Calculations on a nearest-neighbor C_{i}–Sn_{Si} pair in Si (charge -1, spin 1/2, about Cs symmetry, nucleus: Si with 1 C at 1.76 Å and 2 Si at 2.29 Å, with the most spin) with HSE06 (remark: probably depends on the cell's size; the isotropic part lacks core polarization) yield a ²⁹Si isotropic hyperfine coupling constant of -146 MHz and an anisotropic ²⁹Si hyperfine constant b (A∥ = a + 2b) of -35.9 MHz.